formula & case & theory & remark & result \\
\hline
bare (110) face of tungsten & reaction [C6H4N3]H* + Hf(NMe2)4 → [C6H4N3]Hf(NMe2)3* + HNMe2 (Hf(NMe2)4 = tetrakis(dimethylamido)hafnium) at a full inhibitor layer of benzotriazole (bound by benzotriazole → C6H5N3*; 2.0 per nm²), lateral cell area 1.48 nm², under 10 Pa of gas & transition-state theory on rev-vdW-DF2//r2SCAN+rVV10 & not checked against measurements; with estimated vibrations & log₁₀ of the net reaction rate per surface site (s⁻¹) at 150 °C, side reactions ignored 1.6; log₁₀ of the net reaction rate per surface site (s⁻¹) at 250 °C, side reactions ignored 0.0; log₁₀ of the net reaction rate per surface site (s⁻¹) at 350 °C, side reactions ignored -1.1 \\
amorphous HfO2 surface bearing 6.7 OH groups per nm² & reaction O-H* + HfI4 → O-HfI3* + HI at a full inhibitor layer of ethanol (bound by EtOH + OH* → C2H5O* + H2O; 5.9 per nm²), less one molecule per cell,, lateral cell area 1.19 nm², under 10 Pa of gas & transition-state theory on r2SCAN+rVV10 & not checked against measurements; a lower path may exist; an unconfirmed saddle; one patch of a glass that a learned potential made; with estimated vibrations & log₁₀ of the net reaction rate per surface site (s⁻¹) at 150 °C, side reactions ignored -9.7; log₁₀ of the net reaction rate per surface site (s⁻¹) at 250 °C, side reactions ignored -8.2; log₁₀ of the net reaction rate per surface site (s⁻¹) at 350 °C, side reactions ignored -7.2 \\
TiN(100) (clean surface) & reaction MoF6 → MoF6* (between the inhibitors) at a full inhibitor layer of bis(dimethylamino)dimethylsilane (bound by SiMe2(NMe2)2 → SiC4H12N* + C2H6N*; 1.1 per nm²), less one molecule per cell,, lateral cell area 1.78 nm², under 10 Pa of gas & transition-state theory on optB88-vdW//r2SCAN+rVV10 & not checked against measurements; a lower path may exist; from a constrained structure, not a true saddle; the top may be a constrained point on the way into the layer; with estimated vibrations & log₁₀ of the net reaction rate per surface site (s⁻¹) at 250 °C, side reactions ignored -17.9; log₁₀ of the net reaction rate per surface site (s⁻¹) at 400 °C, side reactions ignored -10.7; log₁₀ of the net reaction rate per surface site (s⁻¹) at 550 °C, side reactions ignored -6.0 \\
bare a-Al2O3 & reaction Hf(NMe2)4 → Hf(NMe2)3* + NMe2* (Hf(NMe2)4 = tetrakis(dimethylamido)hafnium) at a full inhibitor layer of (dimethylamino)trimethylsilane (bound by SiMe3(NMe2) → SiC4H12N* + CH3*; 0.9 per nm²), lateral cell area 1.11 nm², under 10 Pa of gas & transition-state theory on optB88-vdW//r2SCAN+rVV10 & not checked against measurements; an unconfirmed saddle; one patch of a glass that a learned potential made; the product can fall back, so it assumes a further step that takes 1 s; with estimated vibrations & log₁₀ of the net reaction rate per surface site (s⁻¹) at 150 °C, side reactions ignored -11.7; log₁₀ of the net reaction rate per surface site (s⁻¹) at 250 °C, side reactions ignored -12.7; log₁₀ of the net reaction rate per surface site (s⁻¹) at 350 °C, side reactions ignored -13.8 \\
bare Ru(0001) & reaction [C5H7O2]* + Ru(chd)(CO)3 → [C5H7O2]Ru(chd)(CO)2* + CO (Ru(chd)(CO)3 = tricarbonyl(1,3-cyclohexadiene)ruthenium) at a full inhibitor layer of acetylacetone (enol) (bound by Hacac → C5H7O2* + ½ H2; 2.5 per nm²), less one molecule per cell,, 1.57 nm² cell, gas at 10 Pa & transition-state theory on r2SCAN+rVV10 & not checked against measurements; an unconfirmed saddle; the product can fall back, so it assumes a further step that takes 1 s; with estimated vibrations & log₁₀ of the net reaction rate per surface site (s⁻¹) at 150 °C, side reactions ignored -23.2; log₁₀ of the net reaction rate per surface site (s⁻¹) at 250 °C, side reactions ignored -18.7; log₁₀ of the net reaction rate per surface site (s⁻¹) at 350 °C, side reactions ignored -14.3 \\
model SiOCH: methylated a-SiO2, 2.8 Si-CH3 nm⁻², 1.4 OH nm⁻² & reaction O-H* + Hf(NMe2)4 → O-Hf(NMe2)3* + HNMe2 (Hf(NMe2)4 = tetrakis(dimethylamido)hafnium) at a full inhibitor layer of bis(dimethylamino)dimethylsilane (bound by SiMe2(NMe2)2 + H* → SiC4H12N* + C2H7N; 0.7 per nm²), lateral cell area 1.45 nm², under 10 Pa of gas & transition-state theory on ωB97M-V//r2SCAN+rVV10 & not checked against measurements; from a constrained structure, not a true saddle; one patch of a glass that a learned potential made; the slab may have a lower form; the top may be a constrained point on the way into the layer; with estimated vibrations & log₁₀ of the net reaction rate per surface site (s⁻¹) at 150 °C, side reactions ignored -2.7; log₁₀ of the net reaction rate per surface site (s⁻¹) at 250 °C, side reactions ignored -3.2; log₁₀ of the net reaction rate per surface site (s⁻¹) at 350 °C, side reactions ignored -3.5 \\
bare (111) face of copper & reaction RuO4 → RuO3* + O* at a full inhibitor layer of benzotriazole (bound by benzotriazole → C6H4N3* + ½ H2; 4.7 per nm²), lateral cell area 1.48 nm², under 10 Pa of gas & transition-state theory on rev-vdW-DF2//r2SCAN+rVV10 & not checked against measurements; from a constrained structure, not a true saddle; the adsorbed precursor is ionized, so this holds only at about one per cell; the inhibitors move aside, over an unknown barrier; the rate leaves out the wait in a deeper state, so may be far too fast; the top may be a constrained point on the way into the layer; with estimated vibrations & log₁₀ of the net reaction rate per surface site (s⁻¹) at 150 °C, side reactions ignored -13.2; log₁₀ of the net reaction rate per surface site (s⁻¹) at 250 °C, side reactions ignored -10.6; log₁₀ of the net reaction rate per surface site (s⁻¹) at 350 °C, side reactions ignored -8.7 \\
amorphous Si3N4 film surface with NH2 and NH site densities of 4.3 and 4.3 nm⁻², respectively & reaction N-H* + MoO2Cl2 → N-MoO2Cl* + HCl at a full inhibitor layer of butanoic acid (bound by nPrCOOH + NH2* → C4H7O2* + NH3; 4.3 per nm²), lateral cell area 1.16 nm², under 10 Pa of gas & transition-state theory on HSE06-D3(BJ)//r2SCAN+rVV10 & not checked against measurements; its edge-sharing tetrahedra may be unusually reactive; one patch of a glass that a learned potential made; the slab has a lower form; with estimated vibrations & log₁₀ of the net reaction rate per surface site (s⁻¹) at 250 °C, side reactions ignored -4.2; log₁₀ of the net reaction rate per surface site (s⁻¹) at 400 °C, side reactions ignored -3.4; log₁₀ of the net reaction rate per surface site (s⁻¹) at 550 °C, side reactions ignored -2.8 \\
bare (110) face of molybdenum & reaction HfCl4 → HfCl4* (between the inhibitors) at a full inhibitor layer of (dimethylamino)trimethylsilane (bound by SiMe3(NMe2) → SiC5H14N* + ½ H2; 2.0 per nm²), lateral cell area 1.54 nm², under 10 Pa of gas & transition-state theory on r2SCAN+rVV10 & not checked against measurements; from a constrained structure, not a true saddle; the inhibitors move aside, over an unknown barrier; the top may be a constrained point on the way into the layer; with estimated vibrations & log₁₀ of the net reaction rate per surface site (s⁻¹) at 150 °C, side reactions ignored 0.8; log₁₀ of the net reaction rate per surface site (s⁻¹) at 250 °C, side reactions ignored 0.6; log₁₀ of the net reaction rate per surface site (s⁻¹) at 350 °C, side reactions ignored 0.3 \\